Computed values

We ran rev-vdW-DF2 on a cluster of 6 Mg atoms on the 2×1-reconstructed Si(100) surface with one H adsorbed on each dimer atom (lowest form found, unreacted with the surface) (remark: the same calculation in r2SCAN+rVV10 missed its lab check; a larger cell may hold a lower, longer shape; rests on an intact structure that is metastable against reacting with the surface) and found that its E_form per atom (vs. bulk metal) is 0.89 eV and its average binding energy per atom of the supported cluster, free-atom reference (positive = bound) is 0.48 eV.
When the Al_6 cluster on α-cristobalite SiO2(101) (2.4 OSiMe3/nm², 2.4 OH/nm²) (lowest form found, unreacted with the surface) is calculated with PBEsol (remark: the same calculation in r2SCAN+rVV10 missed its lab check; may include a change of the surface itself; an atom lies within the surface; rests on an intact structure that is metastable against reacting with the surface), the E_form per atom (vs. bulk metal) is 1.57 eV, the average binding energy per atom of the supported cluster, free-atom reference (positive = bound) is 2.24 eV, the splitting energy into 4-atom + 2-atom adsorbed clusters is 3.53 eV and the splitting energy into 3-atom + 3-atom adsorbed clusters is 3.76 eV.